DFT results

## α-quartz SiO$_2$ (#154), B replacing Si complexed with C replacing Si, charge 0, spin 1/2, about C1 symmetry, nucleus: B with 3 O at 1.36 to 1.37 Å, part of the defect, 3.97 Å from the atom with the most spin
r²SCAN on HSE06 geometries results
nuclear quadrupole coupling constant of ¹¹B: 3.36 MHz
N↑ − N↓ in the atom's Voronoi cell: 0.000 electrons

## h-BN (#194), N vacancy complexed with interstitial H, at the measured lattice, charge +1, spin 1/2, about Cs symmetry, nucleus: B with 3 N at 1.44 to 1.49 Å, 2.43 Å from the atom with the most spin, mean of 2 alike
HSE06 results
remark: this charge is never the stable one
nuclear quadrupole coupling constant of ¹¹B: 3.57 MHz
electric field gradient asymmetry parameter: 0.27
N↑ − N↓ in the atom's Voronoi cell: 0.006 electrons
site-projected net spin of s character (PAW sphere): 0.001 electrons
l = 1 component of the spin population in the atom's PAW sphere: 0.004 electrons

## 4H-SiC (P63mc), B on C's site next to interstitial O, 4H polytype, charge 0, spin 1/2, on the hexagonal site of C, about Cs symmetry, nucleus: B with 1 O at 1.40 Å and 3 Si at 1.89 to 2.09 Å, part of the defect and with the most spin
HSE06 results
remark: this charge is never the stable one
nuclear quadrupole coupling constant of ¹¹B: -2.53 MHz
electric field gradient asymmetry parameter: 0.68
N↑ − N↓ in the atom's Voronoi cell: 0.432 electrons
site-projected net spin of s character (PAW sphere): 0.015 electrons
l = 1 component of the spin population in the atom's PAW sphere: 0.225 electrons

## zinc-blende SiGe (F-43m), B on Ge's site next to a vacancy of Si, an ordered alloy, charge 0, spin 1/2, about Cs symmetry, nucleus: B with 3 Si at 2.03 Å, part of the defect, 4.38 Å from the atom with the most spin
HSE06 results
nuclear quadrupole coupling constant of ¹¹B: 4.02 MHz
electric field gradient asymmetry parameter: 0.01
N↑ − N↓ in the atom's Voronoi cell: 0.000 electrons
l = 1 component of the spin population in the atom's PAW sphere: 0.001 electrons

## Si2N2O (Cmc21), B on Si's site, charge 0, spin 1/2, about C1 symmetry, nucleus: B with 1 O at 1.45 Å and 3 N at 1.56 to 1.70 Å, part of the defect, 1.7 Å from the atom with the most spin
HSE06 results
nuclear quadrupole coupling constant of ¹¹B: 1.32 MHz
electric field gradient asymmetry parameter: 0.29
N↑ − N↓ in the atom's Voronoi cell: -0.013 electrons
site-projected net spin of s character (PAW sphere): -0.003 electrons
l = 1 component of the spin population in the atom's PAW sphere: -0.012 electrons